Calculated properties

1. C1 Ga1 Sc2 Ti1 (#123): WC formation energy -0.71 eV per atom
2. AlGa3P2Sb2 (C2): DFT (PBEsol) formation energy -0.25 eV per atom
3. Al2 In1 Mg3 Y6 (#71): rev-vdW-DF2 (remark: doubtful: it includes the strain energy of another functional's geometry) formation energy -0.33 eV per atom
4. O8 Ta1 V1 Zn3 (#36): DFT (r2SCAN) formation energy -2.24 eV per atom
5. TiRhCuGa (F-43m): revTPSS formation energy -0.55 eV per atom
6. F5 Na1 O1 Rb2 Zr1 (#107): AM05 formation energy -3.18 eV per atom
7. Ag2 Cu1 Ge1 S4 (#82): r2SCAN+SOC formation energy -0.32 eV per atom
8. In3Ga2AsP4 (Imm2): DFT (r2SCAN) formation energy -0.40 eV per atom